formula; space group; system; method; remark; computed direct gap Eg,dir [eV]
(001) BiAlTe3 surface; P21/m; 21.4 Å thick film; HLE17; -; 0.594
RbHgF2Br; P21/m; (010) surface, 7.3 Å film; HSE12s; -; 4.280
(100) In3B2PAs4 surface; Imm2; 7.6 Å thick film; HISS; doubtful; 0.866
(110) YMoN3 surface; P21/m; 6.0 Å thick film; HSE06; -; 2.699